DFT results

When LaRh3 (R-3m) (r2SCAN structure) is calculated with hybrid DFT (HSE06), the a-axis ρ₀λ figure of merit in the constant-mean-free-path approximation is 11.2 ×10⁻¹⁶ Ω m², the ρ₀λ product along c (constant mean free path approximation) is 13.3 ×10⁻¹⁶ Ω m² and the ratio λ/⟨σ⟩ of mean free path to direction-averaged conductivity (constant λ) is 11.8 ×10⁻¹⁶ Ω m².
We ran DFT (PBEsol) on cubic Li2PdGa (F-43m) (r²SCAN geometry) and found that its ρλ at constant λ is 8.27 ×10⁻¹⁶ Ω m².
We ran TASK on cubic ScNi (Pm-3m) (remark: not checked against measurements) and found that its ρλ at constant λ is 7.18 ×10⁻¹⁶ Ω m².
When D022 vanadium trialuminide (I4/mmm) (Al3Ti-type structure) is calculated with DFT (PBEsol) (remark: not checked against measurements), the a-axis ρ₀λ figure of merit in the constant-mean-free-path approximation is 81.7 ×10⁻¹⁶ Ω m², the ρ₀λ product along c (constant mean free path approximation) is 52.4 ×10⁻¹⁶ Ω m² and the directionally averaged resistivity–mean free path product, constant-λ approximation is 68.9 ×10⁻¹⁶ Ω m².
We ran hybrid DFT (HSE06) on monoclinic Y2Mo3Si4 (P21/c) (DFT-r2SCAN optimised structure, c0 < a0 < b0) and found that its ratio λ/⟨σ⟩ of mean free path to direction-averaged conductivity (constant λ) is 68.0 ×10⁻¹⁶ Ω m².
We ran DFT (r2SCAN) on orthorhombic Hf3Cu4Si4 (Immm) (r2SCAN-relaxed structure, a < b < c) and found that its a-axis ρ₀λ figure of merit in the constant-mean-free-path approximation is 22.1 ×10⁻¹⁶ Ω m², its resistivity–mean free path product for transport along b, constant-λ approximation is 13.2 ×10⁻¹⁶ Ω m², its ρ₀λ product along c (constant mean free path approximation) is 19.8 ×10⁻¹⁶ Ω m² and its ratio λ/⟨σ⟩ of mean free path to direction-averaged conductivity (constant λ) is 17.5 ×10⁻¹⁶ Ω m².
When LaNiSb (P63/mmc) (r2SCAN structure) is calculated with LAK, the a-axis ρ₀λ figure of merit in the constant-mean-free-path approximation is 31.8 ×10⁻¹⁶ Ω m², the ρ₀λ product along c (constant mean free path approximation) is 78.2 ×10⁻¹⁶ Ω m² and the ratio λ/⟨σ⟩ of mean free path to direction-averaged conductivity (constant λ) is 39.7 ×10⁻¹⁶ Ω m².
We ran DFT (r2SCAN) on orthorhombic Sc3P (Pnma) (DFT-r2SCAN optimised structure, c0 < a0 < b0) and found that its a-axis ρ₀λ figure of merit in the constant-mean-free-path approximation is 71.9 ×10⁻¹⁶ Ω m², its resistivity–mean free path product for transport along b, constant-λ approximation is 42.5 ×10⁻¹⁶ Ω m², its ρ₀λ product along c (constant mean free path approximation) is 77.3 ×10⁻¹⁶ Ω m² and its ratio λ/⟨σ⟩ of mean free path to direction-averaged conductivity (constant λ) is 59.5 ×10⁻¹⁶ Ω m².